DFT results

CaMgSe2 in C2/m was studied in r2SCAN meta-GGA (remark: doubtful: the cell and its end members may not have kept one structure), where its energy of mixing from MgSe and CaSe in the P63mc structure equals 47.97 meV/atom.